Computed values

We ran DFT (r2SCAN) on KPb(CO<sub>3</sub>)<sub>2</sub> (C2/c) and found that its average QTAIM atomic volume of K is 19.2 Å³, its average QTAIM atomic volume of Pb is 19.8 Å³, its average QTAIM atomic volume of C is 3.4 Å³ and its average QTAIM atomic volume of O is 16.3 Å³.

When Ca<sub>3</sub>Cu<sub>2</sub>Al<sub>7</sub> (R-3m) is calculated with DFT (r2SCAN), the average QTAIM atomic volume of Ca is 14.3 Å³, the average QTAIM atomic volume of Cu is 23.1 Å³ and the average QTAIM atomic volume of Al is 19.9 Å³.